substitutional Ti on the Al site at the Σ5(310)[001] symmetric tilt grain boundary of CsCl-type NiAl, solute concentration per unit boundary area: 1.29 nm⁻² by RPBE (remark: not checked against measurements) -> E_seg at the most stable site vs. the same site type in bulk NiAl (negative if bound) -0.23 eV